{"compound": "Cl6CsInV", "space_group": "P312, trigonal", "method": "r²SCAN+U+rVV10", "valence-band hole effective mass within the ab plane [m_0]": 40}
{"compound": "Po5Rb2", "space_group": "C2/m, monoclinic", "method": "r²SCAN+rVV10", "mean Bader basin volume V_Bader of Rb [Å^3]": 30.1, "mean Bader basin volume V_Bader of Po [Å^3]": 46.8}